the gas-phase dissociative ionization e⁻ + GeMe(OH)2 → GeMe(OH)⁺ + OH + 2 e⁻ / CCSD(T)//ωB97X-D3(BJ) (remark: not checked against measurements) / thermochemical threshold energy at 0 K: 11.28 eV
gas-phase ion-pair formation e⁻ + InH2(NMe3) → InH(NMe3)⁺ + H⁻ + e⁻ / ωB97M-V//ωB97X-D3(BJ) (remark: not checked against measurements) / thermochemical threshold energy at 0 K: 7.63 eV
the gas-phase ion-pair formation e⁻ + B(OMe)2 → B(OMe)⁺ + OCH3⁻ + e⁻ / PBE0-D3(BJ)//ωB97X-D3(BJ) (remark: not checked against measurements) / thermochemical threshold energy at 0 K: 11.17 eV
gas-phase dissociative ionization e⁻ + IrCp(CO) → Ir(CO)⁺ + Cp + 2 e⁻ / r2SCAN-D4//ωB97X-D3(BJ) (remark: not checked against measurements; a ground state's spin is unsure) / thermochemical threshold energy at 0 K: 11.95 eV
the gas-phase dissociative electron attachment e⁻ + SiCl2 → SiCl⁻ + Cl / CCSD(T)//ωB97X-D3(BJ) (remark: not checked against measurements) / thermochemical threshold energy at 0 K: 3.18 eV
gas-phase dissociative ionization e⁻ + HfCp(NMe2)3 → Hf(NMe2)3 + Cp⁺ + 2 e⁻ / ωB97M-V//ωB97X-D3(BJ) (remark: not checked against measurements) / thermochemical threshold energy at 0 K: 12.78 eV
process CrBr₃(g) + e⁻ → CrBr₂(g) + Br⁺(g) + 2e⁻ / r2SCAN-D4//ωB97X-D3(BJ) (remark: not checked against measurements) / thermochemical threshold energy at 0 K: 14.49 eV
the gas-phase dissociative ionization e⁻ + MoF(NH2) → MoF⁺ + NH2 + 2 e⁻ / ωB97M-V//ωB97X-D3(BJ) (remark: not checked against measurements) / thermochemical threshold energy at 0 K: 11.34 eV